Calculated properties

Crystal, Symmetry, System, experimental value, Functional, Theoretical band gap [eV]
tungstenite (S₂W), "P6₃/mmc, No. 194", at 2 GPa, S2W (P63/mmc) at ambient pressure: band gap 1.35 eV (indirect), HSE06+D3(BJ), 1.41
InCuS2, P3m1, on the lattice of YCuS2, unstrained InCuS2 (I-42d): band gap 1.56 eV, hybrid DFT (HSE06), 1.21